Computed values

Within DFT-r2SCAN, RbNiVS3 (rubidium nickel vanadium sulfide) (space group P21/m, No. 11) is found to have an ω_p of 1.28 eV, a Fermi velocity v_F (rms) of 1.45 ×10⁵ m/s, a resistivity–mean free path product (ρλ) of 51.7 ×10⁻¹⁶ Ω m², a plasma frequency along the direction where it is lowest of 0.38 eV, a maximum plasma energy ħω_p of 1.89 eV and a ρλ product along the best axis of 27.7 ×10⁻¹⁶ Ω m².
Zr4AlAs (zirconium aluminum arsenide) (space group P4/mcc, No. 124) was studied in DFT-r2SCAN (remark: metallic, and in good metals electrons carry most of the heat), where its Pugh's ductility index (B/G) equals 1.53, its speed of sound (longitudinal) equals 5.88 km s⁻¹, its v_t equals 3.47 km s⁻¹, its average sound velocity equals 3.85 km s⁻¹, its Θ_D equals 420 K and its minimum lattice thermal conductivity κ_min equals 0.96 W/m-K.
ordered K0.6Na0.4I0.6Br0.4 (space group I4/mmm, No. 139) was studied in r2SCAN+rVV10, where its formation energy equals -1.7 eV/atom.
C13H10CdCl2N6 (space group P-1, No. 2) was studied in r2SCAN+rVV10, where its volume equals 11 Å^3/atom.